[rev-vdW-DF2] the reaction Rh(acac)3* → Rh(acac)2* + acac* on Rh(111) precovered with 10.2 Si per nm², 1.57 nm² cell, acac: acetylacetonate (remark: the saddle is mainly another motion than the bond's breaking): Rh-O distance in the transition state (breaking bond) = 2.14 Å, magnitude of the transition state's imaginary frequency (rigid slab) = 32 cm-1, net Bader charge on the adsorbate in the transition state = -1.60 e, zero-point correction to the forward barrier = -0.03 eV
[rev-vdW-DF2] the reaction Rh(acac)(CO)* → Rh(CO)* + acac* on Si-terminated MnP-type RhSi(011) (axes b < a < c), acac: acetylacetonate: Rh-O distance in the transition state (breaking bond) = 3.41 Å, magnitude of the transition state's imaginary frequency (rigid slab) = 33 cm-1, net Bader charge on the adsorbate in the transition state = -1.23 e, zero-point correction to the forward barrier = -0.04 eV